Simulation summary

stibiotantalite (TaSbO4) by r²SCAN with spin–orbit coupling -> valence spin splitting 5 meV, conduction spin splitting 80 meV
Na4IrO4 (sodium iridium oxide) [I4/m, No. 87] by DFT-r2SCAN -> net moment 0.00 μB/atom
Cu-Zn-Ga compound CuZnGa [Pnma, No. 62] by DFT-r2SCAN -> quadrupole coupling size (Zn) 15.2 MHz, highest NQR line (Zn) 4.46 MHz, field gradient Vzz (Ga) -7.71 ×10²¹ V/m², field gradient's asymmetry (Ga) 0.39, quadrupole coupling size (Ga) 31.9 MHz, highest NQR line (Ga) 16.3 MHz
Er-Cu-In compound ErCuIn [P-62m, No. 189] by DFT-r2SCAN -> energy of formation -0.51 eV/atom